At the anisotropic Eliashberg theory in PBEsol level, the magnesium nickel boride MgNi$_3$B$_2$ (P6$_2$22, No. 180) shows an anisotropic Eliashberg T$_c$ of 0.0 K.
According to DFT-PBE, the cesium platinum iodide Cs$_4$PtI$_2$ (Imma, No. 74) has a total magnetic moment per atom of 0.0 μB/atom.
According to DFT-HSE06, the silver copper tantalum selenide AgCu$_2$TaSe$_4$ (P$\bar{4}$2m, No. 111) has a calculated band gap of 2.3 eV.
At the HSEsol level, Si2P2S (Cc) shows an E$_{form}$ of -0.3 eV/atom.
According to DFT-r2SCAN, Tl$_7$Sb$_6$S$_{13}$ (R$\bar{3}$, No. 148) has an E$_{form}$ of -0.4 eV/atom.
According to r²SCANh, tetragonal NaGaTe2 (I4/mcm) has a calculated band gap of 1.1 eV.
According to DFT-r2SCAN, the cesium potassium osmium oxide Cs$_2$KOsO$_6$ (C2/m, No. 12) has a calculated E$_g$ (direct) of 0.56 eV.
According to DFT-r2SCAN, the cesium copper bromide CsCuBr$_2$ (I$\bar{4}$2d, No. 122) has an E$_{form}$ of -1.2 eV/atom.
According to DFT-r2SCAN, hexagonal Ti2AgN (P6_3/mmc) has a total magnetic moment per atom of 0.0 μB/atom.
According to DFT-r2SCAN, ordered Ba$_{0.5}$Ca$_{0.5}$P$_3$ (P1, No. 1) has a total magnetic moment per atom of 0.0 μB/atom.
According to r²SCAN+U+rVV10, the copper vanadium bromide CuVBr$_4$ (P$\bar{1}$, No. 2) has a volume per atom of 25 Å³/atom.
According to DFT-r2SCAN, L21 InZrCu$_2$ has a shear modulus of elasticity of 56.2 GPa and a Young's modulus E of 147 GPa.
At the r²SCAN+rVV10 level, CoNiO$_2$F (P$\bar{1}$, No. 2) shows an E$_{form}$ of -1.5 eV/atom.
At the DFT-r2SCAN level, CsTl4F5 (C2/m) shows a volume per atom of 26 Å³/atom.
According to r²SCAN+rVV10, the rubidium gold selenide RbAuSe$_2$ (P4/mbm, No. 127) has a total magnetic moment per atom of 0.0 μB/atom.
According to DFT-r2SCAN, Na$_2$SiSe$_3$ (C2, No. 5) has a volume per atom of 27 Å³/atom.
According to DFT-r2SCAN, the sodium palladium fluoride NaPdF$_5$ (C2/c, No. 15) has a volume per atom of 14 Å³/atom.
At the DFT-r2SCAN level, O3-sodium titanium disulfide (R$\bar{3}$m, No. 166) shows a max. atomic moment of 0.77 μ_B, a magnetic polarization J of 0.00 T, a magnitude of the spin polarization at the Fermi level of 0.0 % and a ferromagnetic stabilization energy relative to the lowest competing magnetic order of -2 meV per magnetic atom.
According to HSE06+D3, NbNa$_4$S$_2$F$_3$ (R3m, No. 160) has a calculated band gap of 1.8 eV.
At the r²SCAN+U level, Cr3F7 (Cmmm) shows a max. atomic moment of 2.88 μ_B, a magnetic polarization J of 0.00 T and a ferromagnetic stabilization energy relative to the lowest competing magnetic order of -119 meV per magnetic atom.
At the DFT-PBE level, Cu3TaSe2S2 (P-4m2) shows a calculated band gap of 1.7 eV.
According to r²SCAN0, the magnesium hafnium fluoride MgHfF$_6$ (P312, No. 149) has a total magnetic moment per atom of 0.0 μB/atom.
At the DFT-PBE level, TbTaB4 (P6/mmm) shows a calculated density of 10.15 g/cm3 and a total DOS at the Fermi energy of 0.14 per eV per atom.
According to DFT-r2SCAN, NbVW2 (Fm-3m) has an E$_{form}$ of 0.0 eV/atom.